At the PET-OMAD-S (machine-learned potential) level, orthorhombic CdHgZnTe3 in Imm2, #44 shows a heat of formation of -0.30 eV atom⁻¹.